Simulation summary

Crystal & System & Method & Remark & Mean ICOHP of the intact back bonds to Si before the modification (surface Si bonded to 1 H of the added atoms) [eV] & Mean ICOHP of the intact back bonds to Si after the modification (surface Si bonded to 1 H of the added atoms) [eV] \\
\hline
initially clean Si(100)-p(2×2) with buckled dimers after adsorption of 3.4 H atoms per nm² & lateral cell area of 1.18 nm² & r2SCAN+rVV10 & from a provisional projection & -5.59 & -5.33 \\